Simulation summary

BaS2O7 (P-1) by DD-r2SCANH with spin-orbit coupling => minimum direct energy gap less the fundamental gap with the dielectric-dependent hybrid DD-r²SCANH 0.14 eV
LaAlH<sub>6</sub> (No. 166) by DD-r2SCANH with spin-orbit coupling => minimum direct energy gap less the fundamental gap with the dielectric-dependent hybrid DD-r²SCANH 0.62 eV
Cs2SiF6 (Fm-3m) by DD-r2SCANH with spin-orbit coupling => minimum direct energy gap less the fundamental gap with the dielectric-dependent hybrid DD-r²SCANH 0.05 eV
Mg<sub>3</sub>Sc<sub>2</sub>Si<sub>3</sub>O<sub>12</sub> (No. 14) by DD-r2SCANH => minimum direct energy gap less the fundamental gap with the dielectric-dependent hybrid DD-r²SCANH 0.00 eV
K<sub>2</sub>Be(SO<sub>4</sub>)<sub>2</sub> (No. 5) by DD-r2SCANH => minimum direct energy gap less the fundamental gap with the dielectric-dependent hybrid DD-r²SCANH 0.16 eV
NaMo<sub>2</sub>O<sub>4</sub> (No. 2) by DD-r2SCANH with spin-orbit coupling => minimum direct energy gap less the fundamental gap with the dielectric-dependent hybrid DD-r²SCANH 0.10 eV
NaAg<sub>2</sub>PO<sub>4</sub> (No. 121) by DD-r2SCANH with spin-orbit coupling => minimum direct energy gap less the fundamental gap with the dielectric-dependent hybrid DD-r²SCANH 0.29 eV
ZnSO<sub>4</sub> (No. 218) by DD-r2SCANH with spin-orbit coupling => minimum direct energy gap less the fundamental gap with the dielectric-dependent hybrid DD-r²SCANH 0.00 eV
RbKBr2 (R-3m) by DD-r2SCANH with spin-orbit coupling => minimum direct energy gap less the fundamental gap with the dielectric-dependent hybrid DD-r²SCANH 0.00 eV
Na3As-type Na<sub>3</sub>P by DD-r2SCANH => minimum direct energy gap less the fundamental gap with the dielectric-dependent hybrid DD-r²SCANH 0.00 eV
MgZnSi2O6 (C2/c) by DD-r2SCANH with spin-orbit coupling => minimum direct energy gap less the fundamental gap with the dielectric-dependent hybrid DD-r²SCANH 0.22 eV
Li<sub>3</sub>PS<sub>4</sub> (No. 121) by DD-r2SCANH => minimum direct energy gap less the fundamental gap with the dielectric-dependent hybrid DD-r²SCANH 0.00 eV
Mg<sub>2</sub>TiO<sub>4</sub> (No. 62) by DD-r2SCANH => minimum direct energy gap less the fundamental gap with the dielectric-dependent hybrid DD-r²SCANH 0.11 eV
alpha-Ca(BH<sub>4</sub>)<sub>2</sub> (No. 70) by DD-r2SCANH => minimum direct energy gap less the fundamental gap with the dielectric-dependent hybrid DD-r²SCANH 0.00 eV
Rb<sub>2</sub>Te<sub>2</sub> (No. 55) by DD-r2SCANH with spin-orbit coupling => minimum direct energy gap less the fundamental gap with the dielectric-dependent hybrid DD-r²SCANH 0.08 eV
ScB<sub>2</sub>CO<sub>6</sub> (No. 1) by DD-r2SCANH => minimum direct energy gap less the fundamental gap with the dielectric-dependent hybrid DD-r²SCANH 0.03 eV